Formula, Case, Method, Remark, Result
hydroxylated wurtzite ZnO(0001) (5.6 bridging OH/nm²), "surface Zn atom (bonded to 4 O; 1.3 Å below the adsorbate-free surface's top heavy atom) beside intact adsorbed SiH4, coverage 0.92 per nm²", PBEsol ΔSCF on r2SCAN+rVV10 geometries, "its lab check passed, but had no case like this; the slab has an unscreened polarization field; the slab's own field lowers the top's lines by roughly 0.2 eV against the substrate's; at best metastable, as a reacted form is lower; a bond of the surface opens", Zn 2p3/2 chemical shift referenced to the substrate's own Zn 2p3/2 line 0.35 eV
bare zinc-blende ZnS(110), "surface Zn atom (bonded to 3 S, and to N of the adsorbate; 0.2 Å below the adsorbate-free surface's top heavy atom) beside intact adsorbed aniline, coverage 0.82 per nm²", r2SCAN ΔSCF on r2SCAN+rVV10 geometries, "its lab check passed, but had no case like this", "Zn 2p3/2 chemical shift referenced to the substrate's own Zn 2p3/2 line -0.21 eV; Zn 2p3/2 CLS in the initial-state approximation, relative to the substrate peak -0.45 eV; screening component of the substrate-referenced zinc 2p3/2 binding-energy shift 0.24 eV"